Simulation summary

At the DFT (r2SCAN) level, TaW3B4 (Pmm2) shows a λ of 0.520 and an electronic mean free path at T = 300 K of 7.689 nm.

At the DFT (r2SCAN) level, Ti$_6$N (Cmmm) shows a λ of 0.360 and an electronic mean free path at T = 300 K of 3.252 nm.

According to DFT (r2SCAN), TiMoC (Pmn2$_1$) (remark: doubtful) has a λ of 0.117 and an electronic mean free path at T = 300 K of 11.56 nm.

At the DFT-PBEsol level, IrRu (Pmmn) shows a λ of 0.510 and an electronic mean free path at T = 300 K of 6.707 nm.